compound; symmetry; functional; minimum anti-site pair energy [eV]
Ru2VGa; Cmcm; PBE; 0.26